Calculated properties

With r²SCAN + SOC, we obtain for free holes in Y₃AgO₆ [P1̄] (remark: The undoped crystal's own electrons and holes change the coefficient by 10 μV/K or more up to 10¹⁸ per cm³ at 900 K, and the second set's often at heavier doping and lower temperature too. Those values hang on the gap, and on giving electrons and holes the same relaxation time. r2SCAN usually makes a gap too narrow. HSE06 gives these bands a gap of 2.47 eV) a Seebeck coefficient at 900 K (doping 1e+18 per cm³) of 787 μV/K, a Seebeck coefficient at 900 K (doping 1e+19 per cm³) of 616 μV/K, a Seebeck coefficient at 900 K (doping 1e+20 per cm³) of 418 μV/K and a Seebeck coefficient at 900 K (doping 1e+21 per cm³) of 222 μV/K.

With HSE06 + SOC, we obtain for n-type carriers in alpha-LiAlO₂ a Seebeck coefficient at 900 K (doping 1e+18 per cm³) of -554 μV/K, a Seebeck coefficient at 900 K (doping 1e+19 per cm³) of -357 μV/K and a Seebeck coefficient at 900 K (doping 1e+20 per cm³) of -172 μV/K.

With HSE06 + SOC, we obtain for n-type carriers in Sr₂In₂O₅ [C2/m] a Seebeck coefficient at 900 K (doping 1e+18 per cm³) of -481 μV/K, a Seebeck coefficient at 900 K (doping 1e+19 per cm³) of -286 μV/K and a Seebeck coefficient at 900 K (doping 1e+20 per cm³) of -117 μV/K.

Calculations on electrons in Na4P4O12·4H2O [P-1] with r²SCAN + SOC yield a Seebeck coefficient at 900 K (doping 1e+18 per cm³) of -558 μV/K, a Seebeck coefficient at 900 K (doping 1e+19 per cm³) of -361 μV/K and a Seebeck coefficient at 900 K (doping 1e+20 per cm³) of -175 μV/K.

Calculations on n-type carriers in Ge₂OF₂ [C2/m] with HSE06 + SOC yield a Seebeck coefficient at 900 K (doping 1e+18 per cm³) of -769 μV/K, a Seebeck coefficient at 900 K (doping 1e+19 per cm³) of -570 μV/K, a Seebeck coefficient at 900 K (doping 1e+20 per cm³) of -373 μV/K and a Seebeck coefficient at 900 K (doping 1e+21 per cm³) of -184 μV/K.

Calculations on n-type carriers in Ca₂NCl [R3̄m] with HSE06 + SOC yield a Seebeck coefficient at 900 K (doping 1e+18 per cm³) of -674 μV/K, a Seebeck coefficient at 900 K (doping 1e+19 per cm³) of -476 μV/K, a Seebeck coefficient at 900 K (doping 1e+20 per cm³) of -281 μV/K and a Seebeck coefficient at 900 K (doping 1e+21 per cm³) of -112 μV/K.

With r²SCAN + SOC, we obtain for free holes in apatite Ca₅(PO₄)₃F (remark: The holes are so heavy that they may hop rather than move in bands, which the calculation assumes) a Seebeck coefficient at 900 K (doping 1e+18 per cm³) of 849 μV/K, a Seebeck coefficient at 900 K (doping 1e+19 per cm³) of 651 μV/K, a Seebeck coefficient at 900 K (doping 1e+20 per cm³) of 453 μV/K and a Seebeck coefficient at 900 K (doping 1e+21 per cm³) of 256 μV/K.

Calculations on n-type carriers in Mg₃Te₂Se [Cc] with r²SCAN + SOC yield a Seebeck coefficient at 900 K (doping 1e+18 per cm³) of -522 μV/K, a Seebeck coefficient at 900 K (doping 1e+19 per cm³) of -334 μV/K and a Seebeck coefficient at 900 K (doping 1e+20 per cm³) of -193 μV/K.

Calculations on n-type carriers in SrV₂O₆ [C2/c] with HSE06 + SOC yield a Seebeck coefficient at 900 K (doping 1e+18 per cm³) of -837 μV/K, a Seebeck coefficient at 900 K (doping 1e+19 per cm³) of -638 μV/K, a Seebeck coefficient at 900 K (doping 1e+20 per cm³) of -440 μV/K and a Seebeck coefficient at 900 K (doping 1e+21 per cm³) of -244 μV/K.

Calculations on free holes in K₂S₃ [Cmc2₁] with HSE06 + SOC yield a Seebeck coefficient at 900 K (doping 1e+18 per cm³) of 782 μV/K, a Seebeck coefficient at 900 K (doping 1e+19 per cm³) of 584 μV/K, a Seebeck coefficient at 900 K (doping 1e+20 per cm³) of 386 μV/K and a Seebeck coefficient at 900 K (doping 1e+21 per cm³) of 186 μV/K.

Calculations on n-type carriers in Tm(HCO₂)₃ [R3m] with r²SCAN + SOC yield a Seebeck coefficient at 900 K (doping 1e+18 per cm³) of -733 μV/K, a Seebeck coefficient at 900 K (doping 1e+19 per cm³) of -535 μV/K, a Seebeck coefficient at 900 K (doping 1e+20 per cm³) of -339 μV/K and a Seebeck coefficient at 900 K (doping 1e+21 per cm³) of -158 μV/K.

With HSE06 + SOC, we obtain for free holes in Nowotny–Juza LiZnN a Seebeck coefficient at 900 K (doping 1e+18 per cm³) of 750 μV/K, a Seebeck coefficient at 900 K (doping 1e+19 per cm³) of 552 μV/K, a Seebeck coefficient at 900 K (doping 1e+20 per cm³) of 355 μV/K and a Seebeck coefficient at 900 K (doping 1e+21 per cm³) of 170 μV/K.

Calculations on free holes in CsAgBr₂ [Cmcm] with r²SCAN + SOC yield a Seebeck coefficient at 900 K (doping 1e+18 per cm³) of 754 μV/K, a Seebeck coefficient at 900 K (doping 1e+19 per cm³) of 555 μV/K, a Seebeck coefficient at 900 K (doping 1e+20 per cm³) of 356 μV/K and a Seebeck coefficient at 900 K (doping 1e+21 per cm³) of 158 μV/K.

Calculations on holes in Sr(BH4)2 [Pbcn] with HSE06 + SOC yield a Seebeck coefficient at 900 K (doping 1e+18 per cm³) of 750 μV/K, a Seebeck coefficient at 900 K (doping 1e+19 per cm³) of 552 μV/K, a Seebeck coefficient at 900 K (doping 1e+20 per cm³) of 356 μV/K and a Seebeck coefficient at 900 K (doping 1e+21 per cm³) of 173 μV/K.

With r²SCAN + SOC, we obtain for free holes in TaS₄ [C2/c] (remark: The undoped crystal's own electrons and holes change the coefficient by 10 μV/K or more up to 10¹⁸ per cm³ at 600 K and up to 10¹⁹ at 900 K, and the second set's often at heavier doping and lower temperature too. Those values hang on the gap, and on giving electrons and holes the same relaxation time. r2SCAN usually makes a gap too narrow. HSE06 gives these bands a gap of 1.29 eV) a Seebeck coefficient at 900 K (doping 1e+18 per cm³) of 53 μV/K, a Seebeck coefficient at 900 K (doping 1e+19 per cm³) of 339 μV/K, a Seebeck coefficient at 900 K (doping 1e+20 per cm³) of 315 μV/K and a Seebeck coefficient at 900 K (doping 1e+21 per cm³) of 118 μV/K.

With HSE06 + SOC, we obtain for free holes in ordered Cd₀.₅Zn₀.₅Te [R3m] a Seebeck coefficient at 900 K (doping 1e+18 per cm³) of 600 μV/K, a Seebeck coefficient at 900 K (doping 1e+19 per cm³) of 404 μV/K, a Seebeck coefficient at 900 K (doping 1e+20 per cm³) of 223 μV/K and a Seebeck coefficient at 900 K (doping 1e+21 per cm³) of 81 μV/K.